First-principles data

MoO3 (space group R3), (11-20) surface
functional: DFT-r2SCAN
surface formation energy: 0.58 J/m2

Gd2Fe3Ni7 (space group C2/m), (103) surface
functional: DFT-r2SCAN
surface formation energy: 1.98 J/m2

(11-22) InNbBr6 surface (space group #149)
functional: r²SCAN+rVV10
surface formation energy: 0.17 J/m2

(101) NaLi2ErO3 surface (space group #14)
functional: DFT-r2SCAN
surface formation energy: 0.95 J/m2

(201) CTe2 surface (space group #64)
functional: r²SCAN+rVV10
surface formation energy: 0.15 J/m2

(010) Te7S2 surface (space group #5)
functional: r²SCAN+rVV10
surface formation energy: 0.26 J/m2

(11-20) GeSbTe surface (space group #156)
functional: r²SCAN+rVV10
surface formation energy: 0.58 J/m2

(100) AlNbO4 surface (space group #109)
functional: DFT-r2SCAN
surface formation energy: 0.82 J/m2